{"compound": "Al6Re", "space_group": "Cmcm, No. 63", "system": "off-center Cl on the Re site", "method": "DFT-PBEsol", "remark": "not checked against measurements; a lower pair with a displaced host atom isn't counted; may depend on the cell's size", "ΔEf relative to the most stable Cl site (Al-rich limit set by E_f = 0 for a native defect) [eV]": 0.00, "ΔEf relative to the most stable Cl site (Re-rich limit set by E_f = 0 for a native defect) [eV]": 1.89, "formation energy above that of the most favorable Cl site, for chemical potentials at the middle of their allowed range [eV]": 0.60}
{"compound": "calcium disilicide (CaSi2)", "space_group": "R-3m, No. 166", "system": "Cl-vacancy pair (Cl_{i}–Vac_{Ca})", "method": "RPBE", "remark": "not checked against measurements", "ΔEf relative to the most stable Cl site (Ca-rich limit set by E_f = 0 for a native defect) [eV]": 2.23, "ΔEf relative to the most stable Cl site (Si-rich limit set by E_f = 0 for a native defect) [eV]": 0.00, "formation energy above that of the most favorable Cl site, for chemical potentials at the middle of their allowed range [eV]": 0.54}